Calculated properties

At the r2SCAN level, Dy6Co2Al in Immm shows an elastic tensor component C44 of 30.4 GPa, an elastic tensor component C55 of 26.0 GPa and an elastic tensor component C66 of 30.9 GPa.
According to r2SCAN+rVV10, BaSrCu2Sb2 in P-3m1 has an elastic tensor component C11 of 120 GPa, an elastic tensor component C12 of 32.8 GPa, an elastic tensor component C13 of 29.0 GPa, an elastic tensor component C33 of 73.5 GPa, an elastic tensor component C44 of 34.3 GPa and an elastic tensor component C14 of 3.3 GPa.